First-principles data

- Cd2STe (P63mc): PET-OMat-S (machine-learned potential) (remark: without LO-TO splitting) maximum zone-center phonon frequency (no LO-TO splitting) 269 cm⁻¹
- CrS2, free-standing 2D crystal: PBE nearest-neighbor distance averaged over all atoms 2.349 Å, separation of the outermost nuclei along the surface normal 2.737 Å, lattice parameter along the a axis 3.307 Å, mean S-site bond distance (CN = 3) 2.349 Å